DFT-PBEsol predicts that a neutral missing Cd atom (v(Cd)) (site 4 of 5) in Cd5Hg3Se6Te2 (P1) (relative to the pure elements, supercell of 32 atoms) has a formation energy of 2.67 eV.
DFT-r2SCAN gives a substitutional S impurity at the N site (S(N)) (site 7 of 7) in Zr4V3N7 (R3m) (x_S = 14.3%) (remark: doubtful: the cells may be in different spin or electronic states, so their differences needn't come from the stated change) a density of states within about 0.4 eV of the Fermi level of 0.540 states/eV per atom and a net spin moment of the cell of 5.502 μB.